First-principles data

CrB (Cmcm) was studied in the RPA on formation and cohesion (on r2SCAN's orbitals), where its formation energy in the random phase approximation equals -0.48 eV/atom and its cohesive energy in the random-phase approximation equals 5.09 eV/atom. Experiment gives it a formation enthalpy of -75.3 kJ/mol (298.15 K). Within the RPA on formation and cohesion (on r2SCAN's orbitals), TiW (Fd-3m) is found to have a formation energy in the random phase approximation of 0.02 eV/atom and a cohesive energy in the random-phase approximation of 6.49 eV/atom. HfIrSi (Pnma) was studied in the RPA on formation and cohesion (on r2SCAN's orbitals), where its formation energy in the random phase approximation equals -1.05 eV/atom and its cohesive energy in the random-phase approximation equals 7.07 eV/atom. AlSbO4 (P-421m) was studied in the RPA on formation and cohesion (on r2SCAN's orbitals), where its formation energy in the random phase approximation equals -2.36 eV/atom and its cohesive energy in the random-phase approximation equals 4.99 eV/atom. Within the RPA on formation and cohesion (on r2SCAN's orbitals), LiB3C3N2 (Pnma) is found to have a formation energy in the random phase approximation of -0.66 eV/atom and a cohesive energy in the random-phase approximation of 6.11 eV/atom. AgHg2GaS4 (I-4) was studied in the RPA on formation and cohesion (on r2SCAN's orbitals), where its formation energy in the random phase approximation equals -0.41 eV/atom and its cohesive energy in the random-phase approximation equals 2.56 eV/atom. NiAs-type MgS (P63/mmc) was studied in the RPA on formation and cohesion (on r2SCAN's orbitals), where its formation energy in the random phase approximation equals -1.73 eV/atom and its cohesive energy in the random-phase approximation equals 3.78 eV/atom. In experiments on MgS (Fm-3m), the cohesive energy is 185 kcal/mol (298 K). In experiments on MgS (niningerite, Fm-3m), the formation enthalpy is -348 kJ/mol (298.15 K). Sr3(AsO4)2 (R-3m) was studied in the RPA on formation and cohesion (on r2SCAN's orbitals), where its formation energy in the random phase approximation equals -2.61 eV/atom and its cohesive energy in the random-phase approximation equals 4.91 eV/atom. In experiments on it, the formation enthalpy is -800.7 kcal/mol (single crystal, 298 K). Within the RPA on formation and cohesion (on r2SCAN's orbitals), Ca2C3 (C2/m) is found to have a formation energy in the random phase approximation of -0.24 eV/atom and a cohesive energy in the random-phase approximation of 5.13 eV/atom. ScGa (Cmcm) was studied in the RPA on formation and cohesion (on r2SCAN's orbitals), where its formation energy in the random phase approximation equals -0.63 eV/atom and its cohesive energy in the random-phase approximation equals 3.96 eV/atom. Within the RPA on formation and cohesion (on r2SCAN's orbitals), AsF5 (P63/mmc) is found to have a formation energy in the random phase approximation of -2.19 eV/atom and a cohesive energy in the random-phase approximation of 3.26 eV/atom. ZrPS4Cl (P-1) was studied in the RPA on formation and cohesion (on r2SCAN's orbitals) (remark: from hcp Zr), where its formation energy in the random phase approximation equals -1.01 eV/atom. Within the RPA on formation and cohesion (on r2SCAN's orbitals), half-Heusler NbCoSb (F-43m) (remark: from ferromagnetic hcp Co) is found to have a formation energy in the random phase approximation of -0.26 eV/atom. fluorite-type SrCl2 was studied in the RPA on formation and cohesion (on r2SCAN's orbitals), where its formation energy in the random phase approximation equals -2.85 eV/atom and its cohesive energy in the random-phase approximation equals 4.14 eV/atom. In the lab, it shows a formation enthalpy of -828.4 kJ/mol, or -2.862 eV/atom (298 K) and a cohesive energy of 302.7 kcal/mol (298 K). AgCu3S8 (R-3) was studied in the RPA on formation and cohesion (on r2SCAN's orbitals), where its formation energy in the random phase approximation equals -0.11 eV/atom and its cohesive energy in the random-phase approximation equals 2.98 eV/atom. RbLiS (P4/nmm) was studied in the RPA on formation and cohesion (on r2SCAN's orbitals), where its formation energy in the random phase approximation equals -1.43 eV/atom.